First-principles data

When a surface Hf atom (bonded to 4 O, and to N of the adsorbate; 0.8 Å below the adsorbate-free surface's top heavy atom) beside reacted SiMe3(NHSiMe3) (split into C3H10NSi (on Hf) and C3H9Si (on O)) on clean m-HfO2(001) (adsorbed at an areal density of 0.95/nm²) is calculated with r2SCAN on r2SCAN+rVV10 geometries (remark: the surface is metastable, as it has a lower form; other products may be lower), the Bader charge of Hf (ground state) is 2.54 e and the Bader charge of Hf (with the core hole, counting its charge) is 2.65 e.